DFT results

| Compound | System | Theory | Remark | Result |
|---|---|---|---|---|
| clean (100) surface of TiN | surface Ti atom (bonded to 5 N, and to F of the adsorbate; 0.1 Å below the adsorbate-free surface's top heavy atom; one of 4 alike) beside intact adsorbed SiF4, surface coverage 0.86 nm⁻² | RPBE ΔSCF on r2SCAN+rVV10 geometries | its lab check passed, but had no case like this; its calibration, in a metal, may not carry over | core-level Ti 2p3/2 binding energy (from the Fermi level, calibrated to one measured line) 454.81 eV |
| hydroxylated (001) face of anatase-phase TiO2 bearing 4.7 terminal OH groups per square nanometer | surface Ti atom (bonded to 5 O, and to S of the adsorbate; 1.6 Å below the adsorbate-free surface's top heavy atom) beside intact adsorbed EtSH, surface coverage 0.78 nm⁻² | PBEsol ΔSCF on r2SCAN+rVV10 geometries | its lab check passed, but had no case like this; the real surface's full reconstruction is left out; its calibration, in a metal, may not carry over; less sure for a transition metal in a compound | core-level Ti 2p3/2 binding energy (from the vacuum level of the adsorbate-free surface, calibrated to one measured line) 462.87 eV |
| TiSi2(001) (Strukturbericht C54, clean surface) | surface Ti atom (bonded to 8 Si, and to Cl and Al of the adsorbate; 0.1 Å above the adsorbate-free surface's top heavy atom) beside intact adsorbed AlCl3, surface coverage 0.64 nm⁻² | r2SCAN ΔSCF on r2SCAN+rVV10 geometries | its lab check passed, but had no case like this; the thin slab distorts; the surface is metastable, as it has a lower form; its calibration, in a metal, may not carry over; at best metastable, as a reacted form is lower; a bond of the surface opens | core-level Ti 2p3/2 binding energy (from the Fermi level, calibrated to one measured line) 454.20 eV |